* the reaction HCOOH* → CHOH* + O* on Rh(211) precovered with 1.7 (Cp) per nm², 1.78 nm² cell: harmonic transition-state theory on optB88-vdW//rev-vdW-DF2 (remark: the same calculation in rev-vdW-DF2 missed its lab check on clean surfaces' barriers; the barrier may be too high, as the path starts above the reactants' lowest state; the search may have missed a lower arrangement of the layer; any barrier to entering the layer is left out) log10 of the reaction probability per collision from the gas (300 °C, if the layer doesn't block it) -5.5
* a-InGaO (In:Ga = 3:1), O atom (neighbours Ga at 1.88 Å (which has 4 O), Ga at 1.89 Å (4 O), In at 2.23 Å (6 O)), pristine structure from quench run 5, 1 eV line broadening, absolute energy scale set by the measured peak of ZnO: LAK with a full core hole on r²SCAN geometries (remark: such values missed their lab check; a learned potential made the glass) onset of the O K-edge absorption (where the cross-section reaches 0.25 Mb) 532.43 eV, centroid of the O K-edge absorption (over 528 to 548 eV) 538.49 eV, peak energy of the O K-edge absorption (1st of 2 peaks) 534.6 eV, peak energy of the O K-edge absorption (2nd of 2 peaks) 545.5 eV
* zincblende zinc selenide, P incorporated on the Se sublattice, defect charge of -1: r2SCAN distance from P to Zn (the 4 nearest Zn) 2.28 Å, stretching force constant between P and Zn (the 4 nearest Zn) 7.2 eV/Å²
* amorphous Ti₄₇N₃₃O₂₀ with one added Re atom, relaxation started from the biggest holes in the network, averaged over sites: r2SCAN (remark: a learned potential made the glass) Bader charge of Re (at rest) -0.31 e, Bader volume of Re (at rest) 20.7 Å³, magnetic moment of Re (at rest) 0 μB, distance from Re to its nearest atom (at rest) 2.04 Å
* reaction Ni(CH2CHCH2)(Cp)* → Ni(cyclo[CCHCHCHCH])(CH2CHCH2)* + H* on Ni(111): harmonic transition-state theory on r²SCAN+rVV10//rev-vdW-DF2 (remark: the same calculation in rev-vdW-DF2 missed its lab check on barriers; an adsorbate's ring lies on the surface, and has nearly left its metal) log10 of the backward rate constant in s⁻¹ (300 °C, per site at unit coverages) -6.6
* parallel bilayer of GaSe-type InS in AbbA AbbA stacking, stacking written from the bottom layer up, anion sites capitalized: optB86b-vdW (remark: not checked against measurements) energy relative to AbbA BccB stacking 89.82 meV per unit cell, interlayer spacing between the facing atomic planes 3.674 Å
* outward diffusion of B at the Al-terminated θ-CuAl2(001) surface, 1.4 B atoms/nm², from its most stable site 2.15 to 5 Å deep to that up to 2.15 Å deep: r²SCAN+rVV10 + harmonic transition-state theory on rescaled rev-vdW-DF2 geometries and vibrations (remark: not checked against measurements) log10 of the rate constant in s⁻¹ (200 °C) 6.0, log10 of the rate constant in s⁻¹ (300 °C) 7.2, log10 of the rate constant in s⁻¹ (400 °C) 8.1
* pristine AlN(101̄0), etch step CF3I(g) → CF2 (on 1 Al) + F (on 1 Al) + I (on 1 Al), where the CF2 is held only through its F, with no bond from its C to the surface (CF3I breaking its C-I bond), 0.93 nm² surface cell: transition-state theory on r²SCAN+rVV10 (remark: not checked against measurements) log10 of the rate of crossing the barrier in s⁻¹ (from the gas at 1 Torr, per free site, 250 °C) 2.5, log10 of the rate of crossing the barrier in s⁻¹ (from the gas at 1 Torr, per free site, 600 °C) 2.2, log10 of the rate constant of crossing the barrier in s⁻¹ (from the adsorbed state, 25 °C) -2.9, log10 of the rate constant of crossing the barrier in s⁻¹ (from the adsorbed state, 250 °C) 3.8, log10 of the rate constant of crossing the barrier in s⁻¹ (from the adsorbed state, 600 °C) 7.3
* c-boron nitride, Zn incorporated on the B sublattice, charge state +1, S = 1, approximately C_3v symmetry: PBEsol on HSE06 geometries net spin on all the B atoms 0.09 electrons, net spin on all the N atoms 1.78 electrons, net spin on all the Zn atoms 0.13 electrons
* pristine β-Si₃N₄(0001), Cl atom (bonded to Si; Cl-Si 2.09 Å; one of 2 alike) of intact adsorbed Si2Cl6, areal coverage of 0.67 per square nanometer: HSE06 ΔSCF on r²SCAN+rVV10 geometries (remark: its lab check passed, but had no case like this; the surface is metastable, as it has a lower form; partly dissociated, with a bond stretched by over 18%; at best metastable, as a reacted form is lower) core-level Cl 2p3/2 binding energy (from the vacuum level of the adsorbate-free surface, calibrated to one measured line) 204.74 eV
* Si₃N₄-on-silicon system with (001) substrate orientation, Si atom (bonded to 3 Si at 2.33 to 2.38 Å; 2.3 Å from the defect's centre; 2.6 Å into the Si from the interface) at interstitial H (charge -1; 1.0 Å into the Si from the interface) in a stack: HSE06 ΔSCF (remark: atoms' shifts narrowly missed their lab check; one small model of the interface; the frozen core made Si's shifts 12% too large in test molecules) core-level Si 2p binding-energy shift (relative to the mean line inside the Si without the defect) -1.24 eV
* cubic titanium carbide [Fm3̄m], Fe diffusion via vacancies, on the C sublattice, in a pair with one C vacancy: optB86b-vdW on r²SCAN geometries magnetic moment of Fe (in the lowest state) 0.25 μB
* amorphous Al₂O₃ surface at a coverage of 7.2 F atoms per nm², surface F atom (bonded to Al; accepting an H bond from O; 0.3 Å above the adsorbate-free surface's top heavy atom) beside intact adsorbed H2O2, areal coverage of 0.90 per square nanometer: r²SCAN ΔSCF on r²SCAN+rVV10 geometries (remark: its lab check passed, but had no case like this; one small patch, and a learned potential made the glass; the surface is metastable, as it has a lower form; a bond of the surface opens) core-level F 1s binding energy (from the vacuum level of the adsorbate-free surface, calibrated to one measured line) 691.82 eV
* alpha-germanium, substitutional C impurity next to a substitutional P impurity, spin state with total moment 1 μB for defect charge 0 and 0 μB for defect charge -1: r2SCAN (remark: the pair isn't bound at some charges; this method missed its lab check) transition level above valence band (0/-1) 0.40 eV, transition level below conduction band (0/-1) 0.05 eV
* a-GaZnO (Ga:Zn = 2:1), Zn atom (bonded to 4 O; 3.49 Å from the defect) at an O vacancy holding two H (charge 0; as two H on metals; the missing O was bonded to 3 Ga; nearest metals Ga at 1.8 Å, Ga at 2.1 Å, Ga at 2.2 Å, Zn at 3.4 Å and Ga at 3.5 Å): r2SCAN (remark: such values missed their lab check; a learned potential made the glass) quadrupole coupling C_Q of ⁶⁷Zn -15.6 MHz, field-gradient asymmetry η 0.39
* hydroxylated anatase TiO₂(001) surface (4.7 terminal OH/nm²), F atom (bonded to Xe; accepting an H bond from O) of intact adsorbed XeF2, areal coverage of 0.78 per square nanometer: PBEsol ΔSCF on r²SCAN+rVV10 geometries (remark: its lab check passed, but had no case like this; the real surface's full reconstruction is left out; at best metastable, as a reacted form is lower; less sure, as electrons probably drifted into a level that the hole pulls down) core-level F 1s binding energy (from the vacuum level of the adsorbate-free surface, calibrated to one measured line) 690.60 eV
* non-crystalline In–Ga–Zn oxide with [In]:[Ga]:[Zn] = 1:1:2, O atom (bonded to 1 Ga and 2 Zn; 3.42 Å from the defect) at an O vacancy holding two H (charge +2; as one H on metal and a hydroxyl; the missing O was bonded to 1 In, 1 Ga and 2 Zn; nearest metals Zn at 2.0 Å, Zn at 2.0 Å, In at 2.2 Å, Ga at 2.4 Å and Zn at 3.4 Å): r2SCAN (remark: not checked against measurements; a learned potential made the glass; without the cell's charged background, about 0.2 eV higher per unit of positive charge; with the core hole its sign may differ) initial-state O 1s binding-energy shift (relative to its element's mean in the defect-free film) -0.21 eV, initial-state O 1s binding-energy shift (relative to the same atom without the defect) 0.03 eV
* gas-phase silylation reaction Ta((CH₃)₃CN)(N(CH₃)₂)3 + SiHCl₃ → Ta((CH₃)₃CN)(N(CH₃)₂)2(SiCl₃) + HN(CH₃)₂: ωB97M-V//ωB97X-D3(BJ) (remark: not checked against measurements; one step's saddle wasn't found in DFT) transition-state enthalpy at 298 K (relative to the separated reactants, singlet path, step 1 of 2) 58.0 kJ/mol
* monolayer AlSe (GaSe type) on monolayer PtSe₂, antiparallel-stacked, AbC BaaB, site letters run upward, cations lowercase and anions uppercase, layers constrained to equal in-plane lattice constants: LDA (remark: not checked against measurements) energy relative to AbC AccA stacking -0.44 meV per unit cell, interlayer spacing between the facing atomic planes 2.986 Å, electrostatic potential step (vacuum above minus below) 195.4 mV, interlayer shear mode of rigid layers 16.6 cm-1, interlayer breathing mode of rigid layers 29.1 cm-1
* cubic BN (F-43m) with O on 6.25% of the N sites (5.3×10²¹ cm⁻³), periodic array of neutral dopants, at the undoped r2SCAN lattice, no spin-orbit coupling: LAK on r²SCAN geometries (remark: not checked against measurements) dopant scattering potential for electrons (rms matrix element times cell volume, between states 1.74 Å⁻¹ apart and 0.00 eV from the band edge) 86 eV Å³
* non-crystalline In–Ga–Zn oxide with [In]:[Ga]:[Zn] = 1:3:2, Ga atom (bonded to 4 O; 2.60 Å from the defect) at interstitial H (charge -1; as H on metal; nearest metals Zn at 1.7 Å, Zn at 1.7 Å, Ga at 2.6 Å, Ga at 3.0 Å and Zn at 3.6 Å): LAK on r²SCAN geometries (remark: such values missed their lab check; a learned potential made the glass; usually not the lowest form at this charge) quadrupole coupling C_Q of ⁷¹Ga 6.9 MHz
* reactant adduct in the vapor-phase ligand-exchange step AlF₃ + SiH(CH₃)₃ → AlHF₂ + SiF(CH₃)₃, spin multiplicity 1: r²SCAN-D4//ωB97X-D3(BJ) (remark: not checked against measurements) enthalpy at 298 K relative to the separated reactants -72.7 kJ/mol
* CH₂OH on Al-terminated NiAl(100): rev-vdW-DF2 shortest bond from adsorbate C to surface Al 2.05 Å, shortest bond from adsorbate O to surface Al 1.93 Å, C-H bond length within the adsorbate 1.10 Å, C-O bond length within the adsorbate 1.52 Å, O-H bond length within the adsorbate 0.98 Å
* O-covered W(110) (0.50 ML, threefold sites, 2×1), Cl atom (bonded to 3 W of the surface) of the adsorbed product of the step TiCl4 → TiCl3* + Cl*, areal coverage of 0.88 per square nanometer: r²SCAN on r²SCAN+rVV10 geometries (remark: the product may have lower forms) Bader charge of Cl (ground state) -0.55 e, Bader charge of Cl (with the core hole, counting its charge) -0.04 e, adsorbate's gain of Bader electrons with the core hole (which overstates the charge transfer) 0.55
* clean GaN(101̄0) surface, surface Ga atom (bonded to 3 N, and to Cl of the adsorbate; level with the adsorbate-free surface's top heavy atom) beside reacted AlCl3 (split into AlCl2 (on Ga and N) and Cl (on Ga)), areal coverage of 1.01 per square nanometer: r²SCAN ΔSCF on r²SCAN+rVV10 geometries (remark: its lab check passed, but had no case like this; other products may be lower) core-level Ga 2p3/2 binding-energy shift (relative to the substrate's own line) 0.58 eV, initial-state part of the Ga 2p3/2 shift (relative to the substrate's own line) 0.39 eV, final-state (screening) part of the Ga 2p3/2 shift (relative to the substrate's own line) 0.19 eV
* Li/Y co-doped rocksalt ZnO with 25% Li and 25% Y on the cation sites, cell and ions relaxed to zero stress, single Zn₂₄Li₁₂Y₁₂O₄₈ SQS cell: PBEsol (remark: not checked against measurements) lattice constant a 4.421 Å
* homogeneous gas reaction Si(CH₃)₄ + H → Si(CH₂)(CH₃)₃ + H₂ (abstraction by H): CCSD(T)//ωB97X-D3(BJ) reaction enthalpy at 298 K -12.3 kJ/mol
* a-InGaO (In:Ga = 1:1), Ga atom (bonded to 4 O at 1.83 to 1.92 Å) (the higher in coupling of 2 such), pristine structure from quench run 7: r2SCAN (remark: such values missed their lab check; a learned potential made the glass; the sign means little, as η is near 1) quadrupole coupling C_Q of ⁷¹Ga 16.8 MHz, field-gradient asymmetry η 0.95
* SiO₂-on-silicon system with (110) substrate orientation, Si atom (bonded to 2 O at 1.61 to 1.62 Å and 2 Si at 2.31 to 2.35 Å; bonded to the added O; 0.9 Å into the Si from the interface) at interstitial O (charge 0; 0.3 Å into the Si from the interface) in a stack: HSE06 ΔSCF (remark: atoms' shifts narrowly missed their lab check; one small model of the interface; the frozen core made Si's shifts 12% too large in test molecules) core-level Si 2p binding-energy shift (relative to the mean line inside the Si without the defect) 1.44 eV
* a-InZnO (In:Zn = 1:5), Zn atom (bonded to 5 O at 1.89 to 2.46 Å), pristine structure from quench run 4: r2SCAN (remark: such values missed their lab check; a learned potential made the glass) quadrupole coupling C_Q of ⁶⁷Zn -20.0 MHz, field-gradient asymmetry η 0.60
* orthorhombic tantalum(V) nitride, Fe interstitial: HSE06 (remark: a lower state may be missing; a charge may not be stable; a further charge may be stable; this method missed its lab check) highest stable charge 4 e
* orthorhombic hafnia [Pca2₁], polar orthorhombic, axes b < c < a, uniaxial tension along [001], other stresses relaxed: PBEsol (remark: not checked against measurements; the functionals may not fail in the same way) engineering tensile strain at the peak stress 9.2 %